With DFT (r2SCAN), we obtain for orthorhombic Sn2InSbO8 (Immm, orthorhombic) a formation energy of -1.77 eV per atom. With DFT (r2SCAN), we obtain for rhombohedral TaCsF6 (R-3, rhombohedral) a formation energy of -3.54 eV per atom. Calculations on rhombohedral VTi2B4C (R-3m, rhombohedral) with DFT (r2SCAN) yield a formation energy of -0.94 eV per atom. Calculations on monoclinic FeMnB6 (Cm, monoclinic) with DFT (r2SCAN) yield a formation energy of -0.16 eV per atom. Calculations on monoclinic ZrNbWO10As (P2, monoclinic) with r²SCAN+rVV10 yield a formation energy of -2.46 eV per atom. Calculations on LaInN2 (R-3m) with DFT (r2SCAN) yield a formation energy of -0.71 eV per atom. With r²SCAN+rVV10, we obtain for triclinic Bi3SnSb6 (P1, triclinic) a formation energy of 0.00 eV per atom. With hybrid DFT (HSE06), we obtain for orthorhombic SiSe2 (Ibam, orthorhombic) a formation energy of -0.54 eV per atom. Measurements on SiSe2 (phase not stated) find a formation enthalpy of -177.6 kJ/mol (single crystal, 298.15 K, fluorine combustion calorimetry).